First-principles data

We ran HSE06 on rock-salt gallium nitride [Fm-3m] ((110) plane strained biaxially by +3%) and found that its crystallographic density D_x is 7.112 g/cm^3, its mean NN distance is 2.124 angstrom, its smallest first-neighbour distance of nitrogen is 2.124 angstrom, its longest N bond length in the first coordination shell is 2.168 angstrom and its lattice strain Δd/d_0 of the (110) planes is -1.146 %. Experiment gives unstrained GaN (zincblende, wurtzite) a density of 6.1 g/cm³ (300 K).
We ran r2SCAN on monoclinic InB3N4 [Cm] ((001) plane strained biaxially by -1%) and found that its volume is 8.6 Å³ per atom.
When orthorhombic CsBeCl3 [Cmc21] is calculated with MS2, the m_e* is 0.46 m_e.
When trigonal CsMgBiBr6 [P312] is calculated with WC, the calculated bandgap is 3.43 eV.
We ran r2SCAN on Ca2CdSnN [P4/mmm] and found that its electronic DOS in a window of about ±0.2 eV centered on the Fermi energy is 0.546 states/eV per atom, its direction-averaged ω_p is 4.552 eV, its unscreened plasma energy in the basal plane is 4.564 eV, its Drude ħω_p (c-axis component) is 4.529 eV, its orientationally averaged ρλ figure of merit is 13.55 10⁻¹⁶ Ω m² and its (ρλ)_ab is 13.97 10⁻¹⁶ Ω m².
When Cu2ZnCdV2O8 [C2/m] (+3% biaxial strain in the (001) plane) is calculated with DD-RSH-CAM, the calculated bandgap is 3.80 eV.
When orthorhombic Zr2RuSi2 [Immm] (uniaxial [001] strain of -0.5%) is calculated with HSE06, the electronic DOS in a window of about ±0.2 eV centered on the Fermi energy is 0.424 states/eV per atom, the strain-induced change in total energy is 0.419 meV/atom and the uniaxial stress (+ tensile, − compressive) is -1.556 GPa.
When rhombohedral ordered In0.25Al0.75As0.25Sb0.75 [R3m] is calculated with SCAN, the m_e* is 0.15 m_e.
We ran WC on Mg4ZnCdS6 [C2/m] and found that its volume is 17.9 Å³ per atom.
We ran r2SCAN on tetragonal SrLa2S2H4 [I4/mmm] (remark: without LO-TO splitting) and found that its highest-frequency Γ mode without LO–TO splitting is 1058 cm-1.
We ran r2SCAN on KZn2BO3Cl2 [R32] (-0.75% biaxial strain in the (0001) plane) and found that its strain-induced change in total energy is 0.777 meV/atom and its avg. in-plane stress (+ = tension) is -0.800 GPa.
When orthorhombic osmium diboride [Pmmn] ((001) plane strained biaxially by -2%) is calculated with TPSS, the electronic DOS in a window of about ±0.2 eV centered on the Fermi energy is 0.195 states/eV per atom, the strain-induced change in total energy is 17.05 meV/atom and the avg. in-plane stress (+ = tension) is -15.39 GPa.